Task: estimate the rev-vdW-DF2 result for the band of the O-H stretch of OH bonded to Si (the higher in wavenumber of 2 such; one mode per cell) at the reacting site after the step O-SiMe3* + Si2Cl6 → O-Si(SiCl3)Cl2* + SiMe3Cl (earlier: SiMe3(NMe2) binds at O-H and loses NMe2 as HNMe2; SiCl3 = trichlorosilyl) on OH-terminated α-cristobalite SiO2(101) with 4.9 single Si-OH groups per nm² (in-plane cell area of 1.6 nm²) (remark: such values missed their lab check in r2SCAN+rVV10; the product may have lower forms).
Answer: harmonic vibrational frequency 3710 cm^-1

Q: What does r²SCAN+rVV10 give for the band of the wag of GeH2 bonded to two Ge (one mode per cell) at the reacting site after the step Ge2H6(g) → Ge2H5* + H* (at neighbouring atoms of two dimers in one row (bare Si and bare Ge)) on clean Si(001)-2×1 (2.4 nm² cell) (remark: the product may have lower forms)?
A: The harmonic vibrational frequency is 593 cm^-1 and the harmonic frequency with H replaced by D is 425 cm^-1.

Q: What does DFT-r2SCAN give for the Mg_Si–Ti_Si center in β-silicon nitride (charge -1, C1 symmetry, local vibrational mode: the 3rd highest of 4, mostly of atoms other than the defect's Mg, in a phonon gap) (remark: its lab check passed, but had no case like this)?
A: The harmonic frequency is 791 cm^-1 and the harmonic wavenumber ν̃ of the ²⁶Mg-labelled defect (²⁶Mg replacing ²⁴Mg) is 790 cm^-1.

Task: estimate the DFT-PBEsol result for the band of the Ga-O stretch of O bonded to Ga and Si (mixed with the Si-O stretch of O bonded to Ga and Si; 2 modes per cell) at the reacting site after the step O-H* + O-SiH2(NHtBu)* → (O)2SiH2* + tBuNH2 (earlier: SiH2(NHtBu)2 binds at O-H and loses NHtBu as tBuNH2) on amorphous InGaZnO4 with 6.9 OH per nm² (1.2 nm² cell) (remark: such values missed their lab check in r2SCAN+rVV10; one small patch, and a learned potential made the glass; the product may have lower forms).
Answer: mean harmonic wavenumber weighted by IR intensity 529 cm^-1

Q: What does rev-vdW-DF2 give for the band of the antisymmetric deformation of CH3 bonded to three Mo (the higher in wavenumber of 2 such; one mode per cell) at the reacting site after the step AlMe2(OiPr) → AlMe(OiPr)* + Me* on pristine Mo(110) (in-plane cell area of 1.1 nm²) (remark: such values missed their lab check in r2SCAN+rVV10; the product may have lower forms)?
A: The harmonic vibrational frequency is 1303 cm^-1.